Calculated properties

compound; symmetry; system; method; remark; calculated direct gap Eg,dir [eV]
MgZnNF; P-6m2; -1% biaxial strain in the (0001) plane; hybrid DFT (HSE06); -; 1.014
ScIn2Al3N6; P3m1, trigonal; -; HSEsol; -; 1.760
Pb6SnSe7; I4/mmm, tetragonal; ε = +2% along [001], all other strain components zero; DFT (r2SCAN); -; 0.419
ScBi2GaO6; R3; -0.5% uniaxial strain along [0001]; revPBE; -; 3.198
GeSi5C6; P3m1, trigonal; in the SnSi5C6 lattice; HSE06@PBE; -; 4.125
ordered AuCl0.5Br0.5; I41md, tetragonal; biaxial ε∥ = -1.2%, (001) plane; PBE0@PBE; -; 3.685
AlInGa6Sb8; F-43m, cubic; biaxial ε∥ = +1%, (110) plane; DFT (r2SCAN); -; 0.201
AsSbSTe2; -; nanosheet; RPBE; doubtful: the k-points may have missed a band edge, or a crossing of bands; 1.050